Calculated properties

Formula, Space group, Theory, Elastic shear modulus [GPa], Modulus of elasticity [GPa], Poisson's ratio σ, Density [g/cm^3], Modulus of hydrostatic compression [GPa], Elastic anisotropy (universal index)
BiIrS2, R-3m, r²SCAN, 26.3, 72.2, 0.38, 8.71, 96.8, 5.5
ZrRuSi, Pnma, r²SCAN, 90.7, 235, 0.30, 7.57, 192, 0.65
LaNi4Zn, P-6m2, r²SCAN, 54.4, 144, 0.32, 8.36, 135, 0.19
Ag9ZnIn2, P4/mmm, r²SCAN, 23.7, 65.7, 0.39, 9.88, 95.6, 3.2